Simulation summary

[r2SCAN] PtSe [P42/mmc]: percentage lattice strain Δa/a at 1% volume dilatation = 0.48, relative change in cell parameter c (%) for a relative volume change of 1% = 0.03
[r2SCAN] Heusler Ru2CrGe, temperature: 300 K: Λ_median of heat-carrying phonons = 28 nm, median velocity of the phonons responsible for heat conduction = 2.4 km s⁻¹, median relaxation time τ of the heat carriers = 11 ps